Crystal	Space group	Theory	Result
triclinic C10H6AgNO2	#2	r²SCAN+rVV10	average Ag Bader charge 0.63 e; average C Bader charge 0.27 e; average O Bader charge -1.23 e; average N Bader charge -1.30 e; average H Bader charge 0.08 e
monoclinic intermetallic Y2CoGa	#11	DFT-r2SCAN	Drude plasma frequency 1.89 eV; root-mean-square Fermi velocity 2.06 ×10⁵ m/s; ρ0 × λ 31.2 ×10⁻¹⁶ Ω m²; ωp,min 1.29 eV; Drude plasma energy (maximum over directions) 2.52 eV; ρλ product along the best axis 19.0 ×10⁻¹⁶ Ω m²
tetragonal AgPN2	#122	DFT-HSE06	calculated Eg^dir 4.16 eV; calculated SOC-corrected band gap 3.30 eV
monoclinic tridymite (silicon(IV) oxide)	#9	r²SCAN shifted to the HSE06 gap	optical absorption edge at 1 μm⁻¹ (direct transitions only) 9.14 eV; calculated blueshift of the absorption onset from the bandgap 1.63 eV; optical absorption edge at 10 μm⁻¹ (direct transitions only) 9.55 eV; optical absorption coefficient for vertical transitions at a wavelength of 589 nm 0.00 per μm; ideal solar cell efficiency η (thickness L = 0.5 μm, direct absorption) 0.0 %
CaAgIn	Imm2	DFT-r2SCAN	ħω_p (intraband, unscreened) 4.15 eV; minimum Drude plasma frequency over polarization directions 3.13 eV; lowest plasmon excitation energy 10.74 eV; quasi-static Q_LSPR (−ε1/ε2) at 633 nm 0.52; solar absorptance at zero transmittance 37 %; luminous transmittance of a 10 nm thick film 27 %
tetragonal MnSbF4	#141	r²SCAN+U shifted to the HSE06 gap	calculated blueshift of the absorption onset from the bandgap 0.00 eV; optical absorption edge at 10 μm⁻¹ (direct transitions only) 1.61 eV; optical absorption coefficient for vertical transitions at a wavelength of 589 nm 15 per μm; ideal solar cell efficiency η (thickness L = 0.5 μm, direct absorption) 31.9 %
orthorhombic GdTeBr	#59	r²SCAN+rVV10 shifted to the HSE06 gap	calculated blueshift of the absorption onset from the bandgap 0.35 eV; optical absorption edge at 10 μm⁻¹ (direct transitions only) 2.84 eV; optical absorption coefficient for vertical transitions at a wavelength of 589 nm 0.00 per μm; ideal solar cell efficiency η (thickness L = 0.5 μm, direct absorption) 12.0 %
cubic Na6S2O8IF	#225	DFT-r2SCAN	principal EFG component Vzz at the O site 13.9 ×10²¹ V/m²; ηQ(O) 0.00; O NQCC (absolute value) 8.62 MHz; highest nuclear quadrupole resonance frequency of oxygen 2.59 MHz; principal EFG component Vzz at the F site 0.00 ×10²¹ V/m²
rhombohedral cadmium thorium bromide (CdThBr6)	#148	r²SCAN+rVV10	cadmium 4d occupation number per atom 10; DOS-weighted average of E − E_VBM over occupied Cd 4d states -7.05 eV; thorium 6d occupation number per atom 2.1; thorium 5f occupation number per atom 0.6; DOS-weighted average of E − E_VBM over occupied Th 5f states -0.73 eV; bromine 4p occupation number per atom 5.4
trigonal rubidium gallium uranium bromide (RbGaUBr6)	#163	r²SCAN+U	uranium 5f occupation number per atom 2.8; DOS-weighted average of E − E_VBM over occupied U 5f states -0.98 eV; bromine 4p occupation number per atom 5.3; DOS-weighted average of E − E_VBM over occupied Br 4p states -2.13 eV
Cs2ScTe3	Cmcm	r²SCAN+rVV10	calculated band gap 0.00 eV
tetragonal silver hafnium fluoride (Ag2HfF6)	#136	DFT-r2SCAN	silver 4d occupation number per atom 10; DOS-weighted average of E − E_VBM over occupied Ag 4d states -0.71 eV; hafnium 5d occupation number per atom 1.4; DOS-weighted average of E − E_VBM over occupied Hf 5d states -5.15 eV; fluorine 2p occupation number per atom 5.6; DOS-weighted average of E − E_VBM over occupied F 2p states -4.21 eV
TlFeCr2O8	C2/m	r²SCAN+U	enthalpy of formation -1.62 eV/atom
tetragonal manganese nickel zinc carbide (Mn2Ni4Zn2C)	#139	DFT-r2SCAN	volume dependence of the magnetic moment, ∂ln m/∂ln V 0.81; bulk modulus −V(∂P/∂V) 164 GPa
olivine-type Mn2SiS4	Pnma	r²SCAN shifted to the HSE06 gap	n(0) 2.40; ε∞ 5.77; refractive index at 589 nm 2.53; birefringence Δn at long wavelengths 0.079; optical birefringence at 589 nm 0.089; optical absorption edge at 1 μm⁻¹ (direct transitions only) 3.09 eV
orthorhombic rubidium indium bromide (RbIn3Br4)	#65	r²SCAN+rVV10	DOS-weighted average of E − E_VBM over occupied Br 4p states -2.99 eV
trigonal ZnCaSbH	#156	DFT-r2SCAN	hydrogen 1s occupation number per atom 1.6; DOS-weighted average of E − E_VBM over occupied H 1s states -4.56 eV
rhombohedral intermetallic ScZrNi2Sn2	#160	DFT-r2SCAN	average Sc Bader charge 1.56 e; average Zr Bader charge 1.57 e; average Ni Bader charge -1.10 e; average Sn Bader charge -0.47 e
monoclinic intermetallic Y4Fe4Ga	#12	DFT-r2SCAN	maximum integrated spin magnetization within an atomic sphere 2.55 μB
tetragonal intermetallic Pd15Cu4In	#123	DFT-r2SCAN	interband imaginary permittivity ε″ at 3 eV 9.4; interband imaginary permittivity ε″ at 5 eV 6.1
Ta6NbW2	C2/m	DFT-r2SCAN	shear modulus 70.7 GPa; Young's modulus 191 GPa; Poisson's ratio σ 0.35; crystallographic density Dx 16.3 g/cm3; bulk modulus −V(∂P/∂V) 218 GPa; universal anisotropy index A^U 0.03
CeAu4Cd2	I4/mmm	DFT-r2SCAN	N(EF) including spin-orbit coupling 0.46 per eV per atom
orthorhombic Y5As4Se	#71	DFT-r2SCAN	product of resistivity and electron mean free path along the least favourable axis 42.6 ×10⁻¹⁶ Ω m²
triclinic C10H14Cl2CoN2O2	#2	r²SCAN+rVV10	m* of holes at 2° from the c-axis 18 m₀